Simulation summary

| Formula | Symmetry | Case | Functional | Remark | Result |
|---|---|---|---|---|---|
| monoclinic HfO2 | - | hydrogen–hydrogen defect pair (H_i–H_i), spin state with total moment 1 μB for defect charge -1 and 0 μB for defect charge -2, metastable form of the defect at charge -1 | DFT-r2SCAN | one charge is never the lowest (negative U); it has rearranged away from the named sites; the pair isn't bound at some charges | mass-weighted displacement ΔQ between the charge states (-1/-2) 3.65 amu^½ Å; largest displacement of an atom between the charge states (-1/-2) 0.49 Å |
| 4H-SiC | P63mc | silicon-site vacancy (VSi), h configuration on the Si sublattice, M(q = 0) = 2 μ_B, M(q = -1) = 3 μ_B, with the q = 0 state metastable | DFT-r2SCAN | may be a broken-symmetry spin state | mass-weighted displacement ΔQ between the charge states (0/-1) 0.60 amu^½ Å; largest displacement of an atom between the charge states (0/-1) 0.05 Å |
| alpha-Al2O3 | - | interstitial gold atom (Au_i), spin state with total moment 0 μB for defect charge +1 and 1 μB for defect charge 0, metastable form of the defect at charge 0 | HISS | one charge is never the lowest (negative U); it has rearranged away from the named sites | mass-weighted displacement ΔQ between the charge states (+1/0) 4.48 amu^½ Å; largest displacement of an atom between the charge states (+1/0) 0.46 Å |
| beta-Si3N4 | - | interstitial iron atom (Fe_i), spin state with total moment 3 μB for defect charge -1 and 2 μB for defect charge -2, metastable form of the defect at charge -2 | DFT-HSE06 | - | mass-weighted displacement ΔQ between the charge states (-1/-2) 2.58 amu^½ Å; largest displacement of an atom between the charge states (-1/-2) 0.42 Å |
| a Ge vacancy near the interface of SiO2 on Si0.75Ge0.25(001) strained to Si | - | 0.5 Å into the Si0.75Ge0.25 from interface 1, at a site bonded to 1 Ge + 3 Si | DFT-HSE06 | one site in one model; one charge is only metastable; includes a wider rearrangement of the stack; a lower state of another sort isn't counted; this method missed its lab check; includes rebonding | mass-weighted displacement ΔQ between the charge states (-1/-2) 18.4 amu^½ Å |
| monoclinic ZrO2 | - | interstitial hydrogen atom (H_i), net spin moment: 0 μB for charge +1, 1 μB for charge 0 | DFT-HSE06 | one charge is never the lowest (negative U) | mass-weighted displacement ΔQ between the charge states (+1/0) 1.64 amu^½ Å; largest displacement of an atom between the charge states (+1/0) 0.18 Å |
| Ge-I | - | tin–hydrogen defect pair (Sn_Ge–H_i), net spin moment: 1 μB for charge 0, 0 μB for charge -1 | DD-r2SCAN | one charge is never the lowest (negative U) | mass-weighted displacement ΔQ between the charge states (0/-1) 2.32 amu^½ Å; largest displacement of an atom between the charge states (0/-1) 0.14 Å |
| diamond cubic Si | - | substitutional chromium dopant (CrSi), net spin moment: 2 μB for charge 0, 3 μB for charge -1 | DFT-HSE06 | may be a broken-symmetry spin state | mass-weighted displacement ΔQ between the charge states (0/-1) 2.38 amu^½ Å; largest displacement of an atom between the charge states (0/-1) 0.19 Å |
| α-quartz SiO2 | - | silicon interstitial (Si_i), net spin moment: 1 μB for charge +3, 0 μB for charge +2 | DFT-HSE06 | one charge is never the lowest (negative U); an unsure charge correction | mass-weighted displacement ΔQ between the charge states (+3/+2) 3.59 amu^½ Å; largest displacement of an atom between the charge states (+3/+2) 0.29 Å |
| wurtzite GaN | P63mc | Pd on Ga's site, net spin 2 μB at charge -1 and 1 μB at charge -2 | HISS | - | mass-weighted displacement ΔQ between the charge states (-1/-2) 1.33 amu^½ Å; largest displacement of an atom between the charge states (-1/-2) 0.14 Å |
| InGaZnO4 | P2/m | oxygen-site vacancy (VO), with an ordered cation distribution, O site with local environment 3 In + 1 Zn, mean neighbour distance 2.12 Å, net spin moment 1 μB when the charge is +1 and 0 μB when it is 0, in a metastable geometry when it is 0 | HISS | one charge is never the lowest (negative U) | mass-weighted displacement ΔQ between the charge states (+1/0) 6.01 amu^½ Å; largest displacement of an atom between the charge states (+1/0) 0.61 Å |